Calculations on CaNi4B (P6/mmm) with PBE yield a shear elastic modulus of 61 GPa and an E-modulus of 159 GPa.

With r²SCAN, we obtain for monoclinic Ir$_{3}$PtSi$_{4}$ (Pm, monoclinic) a shear elastic modulus of 103 GPa and an E-modulus of 267 GPa.

Calculations on tetragonal AgIn$_{2}$AsTe$_{2}$ (I$\bar{4}$m2, tetragonal) with r2SCAN+rVV10 yield a shear elastic modulus of 17 GPa and an E-modulus of 45 GPa.

Calculations on LaWRu4Ge3 (P4/mmm) with r²SCAN yield a shear elastic modulus of 91 GPa and an E-modulus of 232 GPa.

With r²SCAN, we obtain for HfPt5Zn2 (I4/mmm) a shear elastic modulus of 85 GPa and an E-modulus of 226 GPa.

Calculations on cubic ThB$_{6}$ (Pm$\bar{3}$m, cubic) (no spin) with r²SCAN yield a shear elastic modulus of 127 GPa and an E-modulus of 315 GPa.

With PBE, we obtain for hexagonal FeBe$_{2}$ (P$\bar{6}$2m, hexagonal) a shear elastic modulus of 109 GPa and an E-modulus of 272 GPa.

With r2SCAN+U, we obtain for tetragonal FeSb$_{2}$O$_{6}$ (P4$_{2}$/mnm, tetragonal) a shear elastic modulus of 98 GPa and an E-modulus of 253 GPa.